First-principles data

- BeMo2O4 (space group Ima2, no. 46): r2SCAN+U density 6.27 g/cm³, energy above competing phases 128 meV/atom
- La2CdO2Se2 (space group P42/nmc, no. 137): PBE density 6.09 g/cm³, energy above competing phases 2 meV/atom, cohesive energy 5.35 eV/atom [expt.: density 6.256 g/cm³ (tetragonal, calculated from X-ray cell)]
- α-UO3 (space group P-3m1, no. 164): r2SCAN+U density 9.26 g/cm³, energy above competing phases 78 meV/atom [expt.: density 8.34 g/cm³ (UO3(I), hexagonal, calculated from X-ray cell, X-ray diffraction)]
- CsH3 (space group R3m): r2SCAN+rVV10 density 2.78 g/cm³, energy above competing phases 35 meV/atom, cohesive energy 2.06 eV/atom